According to HSE12s, a substitutional Gd impurity at the Ta site (site 2 of 2) in 6R-TaSe₂ (1 out of 8) has a cell spin magnetic moment of 7.978 μB and a largest single-site spin moment (m_max) of 7.099 μB. At the r²SCAN level, the (11-20) surface of CuIrS2 (R-3m) (7.1 Å film) shows an IP of 5.32 eV. At the HSE12 level, a 2D sheet of rhombohedral InGeTe (R3̄m) (1 layer thick) shows a computed min. direct gap of 1.027 eV. At the r2SCAN+D3(BJ) level, a 2D sheet of rhombohedral TiVSnS₆ (R3) (1 layer thick) shows a heat of formation of -0.89 eV per atom. At the MGGAC level, a neutral S vacancy (next to 6 Sr) in trigonal RaSr₂S₃ (P3̄m1) (cell size N_atoms = 24) shows a cell spin magnetic moment of 0.005 μB and a largest single-site spin moment (m_max) of 0.000 μB. At the LDA level, antifluorite Mg₂Ge (Fm3̄m) shows a computed ε(lowest unoccupied) − ε(highest occupied) of 0.084 eV. According to HSE, a (110)-oriented orthorhombic CoPt₃Cu₂ surface (Pmm2) (6.5 Å thick film) has a net magnetization of 0.55 μB/atom. At the HISS level, a (112̄0)-oriented rhombohedral HCoO₂ surface (R3̄m) (11.4 Å thick film) shows a computed E_gap of 3.49 eV. According to LDA, orthorhombic Mg₂CdY₃Cu₃ (Amm2) has an average volume per atom of 19.7 A^3/atom. At the r²SCAN level, a substitutional Sb impurity at the Bi site in monoclinic Sc₄BiAs₂ (P2₁/m) (1 out of 4) shows a near-Fermi-level density of states (DOS, window half-width ≈ 0.4 eV) of 0.587 states/eV per atom. At the HSE level, rhombohedral IrCo₂NiGa₄ (R3̄m) (remark: doubtful: it includes the strain energy of another functional's geometry) shows a heat of formation of -0.43 eV per atom. At the GGA-PBEsol level, monoclinic Ti₂Cr₂C₃ (C2/m) shows an average volume per atom of 10.2 A^3/atom.